DFT results

compound & symmetry & method & remark & energy of mixing from Ca2Ag and Y2Ag in the P-62m structure [meV/atom] \\
\hline
Ca2Y4Ag3 & Amm2 & HSE06 & doubtful: it includes the strain energy of another functional's geometry & 71.04 \\